- ordered Sr₂Si₀.₅Ge₀.₅O₄ in F222: PBEsol εs 9.0
- yttrium platinum antimonide in F-43m: PBEsol bulk elastic modulus 110 GPa
- ordered Ga₀.₅Al₀.₅BP₂ in Pm, biaxially strained by -0.8% in the (100) plane: r2SCAN V/N 15.7 Å3/atom
- AlGa₂ScSb₄ in C2/m: r2SCAN formation energy from the elements -0.16 eV per atom
- Zr₆C₃N₂ in C2/m: WC (remark: doubtful: it includes the strain energy of another functional's geometry) formation energy from the elements -1.44 eV per atom
- SnHf₂S₂Se₄ in P3m1, uniaxial [11-20] strain of -2%: vdW-DF-cx (remark: doubtful: the gap is so narrow that the bands may be crossed or inverted) calculated energy band gap 0.13 eV
- SnPtZr in F-43m, uniaxial [001] strain of -1.5%: WC V/N 21.1 Å3/atom
- CuAg₃La₂ in Cm: HSE06 V/N 23.8 Å3/atom
- GaAlIn₄N₆ in Pm: DD-r2SCANH calculated energy band gap 1.45 eV
- InZn₂YMg in I-4m2: r2SCAN density of states N(E) averaged over approximately EF ± 0.2 eV 0.424 states/eV per atom
- IrPt in Pmma, on the lattice of CoPt: HSEsol (remark: doubtful) avg. Fermi velocity vF 4.259 10⁵ m/s
- ordered Mg₀.₅Zn₀.₅S₀.₇₅Te₀.₂₅ in Amm2: PBEsol (remark: doubtful) mean high-frequency relative permittivity 5.728, n∞ (orientational average) 2.393
- TiRu2PtAl2 in Cmmm: HSE06 lowest zone-center optical phonon frequency (negative if imaginary) 123.0 cm-1
- Zn₂RuY₃ in P4/mmm: PET-OMat-S (machine-learned potential) lowest zone-center optical phonon frequency (negative if imaginary) 67.27 cm-1
- TiLuSbO₆ in P312, same cell size and shape as LuHfSbO₆: HSE06+BSE (remark: doubtful) binding energy of the lowest Q = 0 exciton 0.802 eV, lowest dipole-allowed exciton energy 3.332 eV, 589 nm refractive index with excitonic contributions included 2.213
- AuK₃O₂ in Ibam, same cell size and shape as K₃AgO₂: SevenNet-l3i5 (machine-learned potential) lowest zone-center optical phonon frequency (negative if imaginary) 19.66 cm-1
- NbTa₂N₃ in P-62c: r2SCAN unit-cell edge length a 5.209 Å, lattice parameter c 5.823 Å, mass per unit volume 12.06 g/cm³, ⟨dNN⟩ 2.079 Å
- vanadium dioxide(R), same cell size and shape as CrO₂: SCAN density of states N(E) averaged over approximately EF ± 0.2 eV 0.467 states/eV per atom, spin polarisation of the electronic states near the Fermi level 100 %, largest on-site spin moment 1.104 Bohr magnetons
- ZnGeS₃ in R-3: HSE06 V/N 20.5 Å3/atom
- ordered K₀.₇₅Rb₀.₂₅Cl in Cmmm: r2SCAN mass per unit volume 2.206 g/cm³, ⟨dNN⟩ 3.161 Å, unit-cell edge length a 9.026 Å, b-axis lattice constant 12.76 Å, lattice parameter c 4.506 Å, average of the 6 shortest interatomic distances from the Rb site 3.246 Å [expt.: K0.75Rb0.25Cl (alloy, rock salt, Fm-3m): density = 2.218 g/cm³ (300 K, X-ray density)]
- CuTiZr₂ in P4/mmm: LDA V/N 17.5 Å3/atom
- Cu₂AgMg in P4/mmm, same cell size and shape as MgRhCu₂: PBEsol+SOC density of states N(E) averaged over approximately EF ± 0.2 eV 0.295 states/eV per atom, avg. Fermi velocity vF 9.910 10⁵ m/s
- K2LiInBr2Cl4 in P1: PBEsol bulk elastic modulus 11 GPa
- CsNaCdS2 in P3m1: PBEsol bulk elastic modulus 31 GPa
- Al₂InN₃ in P3m1, uniaxial [0001] strain of -2%: PBEsol (remark: without LO-TO splitting) maximum zone-center phonon frequency (no LO-TO splitting) 799 cm-1
- LaPbSbO6 in P312, at 5 GPa: G0W0+BSE 589 nm refractive index with excitonic contributions included 1.986
- Ga₂YSi₂ in P-3m1: r2SCAN+rVV10 V/N 19.9 Å3/atom
- ordered Hf₁.₅Ti₁.₅In in C222: WC V/N 19.4 Å3/atom
- ordered BaSe₀.₂₅S₀.₅Te₀.₂₅ in Pmmm: rev-vdW-DF2 V/N 37.0 Å3/atom
- rubidium hydrosulfide in Cmcm, under a pressure of 3 GPa, initially in the Ama2 phase: r2SCAN εs 5.7
- ordered In₀.₄Al₀.₆P₀.₈As₀.₂ in R3m: r2SCAN unit-cell edge length a 4.014 Å, lattice parameter c 49.47 Å, mass per unit volume 3.675 g/cm³, ⟨dNN⟩ 2.434 Å
- VScB₄ in Immm, same cell size and shape as ScTaB₄: r2SCAN resistivity ρ at 300 K 17.1 micro-ohm cm